Formula & Symmetry & Theory & Result \\
\hline
RbLiOsBr6 & P312 & hybrid DFT (HSE06) & calculated E$_g$^dir 1.47 eV \\
BaAsH & P21/m & hybrid DFT (HSE06) & calculated E$_g$^dir 1.26 eV; calculated electronic band gap E$_g$ with SOC included 1.02 eV; calculated min. direct gap (incl. SOC) 1.14 eV \\